{"compound": "HfMoN2", "space_group": "P-6m2", "method": "r²SCAN", "lowest optical phonon at the zone centre (negative if imaginary) [cm⁻¹]": 97.47}
{"compound": "Hf2NbC2N", "space_group": "P3m1", "method": "LDA", "density of states within about 0.2 eV of the Fermi level [states/eV per atom]": 0.271}